We ran r2SCAN+rVV10 on a freestanding (100)-oriented ZrO₂ thin film 6 cation layers thick, cut from the ferroelectric orthorhombic Pca2_1 phase (polarization axis c, 1×2 in-plane supercell, no surface passivation, 2 Zr replaced by Ga plus 1 O vacancy per 51 Å², substitution in the cation layer nearest the surface) (remark: not checked against measurements; the doped film is only metastable) and found that its solution energy (taking up β-Ga2O3 and giving off monoclinic ZrO2) is -0.080 eV per Ga and its change on doping in the vacuum-level step (face near the dopants minus far face) is 0.38 eV.
We ran one-shot HSE06 on r2SCAN+rVV10 orbitals and geometries on a wurtzite ZnO (0001) slab model (space group P63mc, 7 cation layers, no substrate) (2×2 cell, with 2 × (OH⁻ added on the positive face and H⁺ added on the negative face), doped with 1 Ga for Zn and 1 N for O per 36 Å² cell, dopants in the middle layers) (remark: not checked against measurements) and found that its solution energy (taking up β-Ga2O3 and NH3 and giving off wurtzite ZnO and H2O) is 1.295 eV per Ga.